MoNiB2, (001) slab, film thickness ~13 Å, plane indexed on the ordered lattice, Pt replacing the outermost Ni atoms by vdW-DF => work function 4.73 eV
Ba2Au in I4/mcm, no. 140, (100)-oriented surface, 7.8 Å slab by DFT (PBEsol) => work function 2.39 eV
Ru2IrO6 in P-3m1, no. 164, (10-10)-oriented surface, 11.9 Å slab by DFT (PBEsol) => work function 5.58 eV
CaNiSi2 in P63/mmc, (11-20) surface, 3.8 Å film by r2SCAN+rVV10 => work function 3.95 eV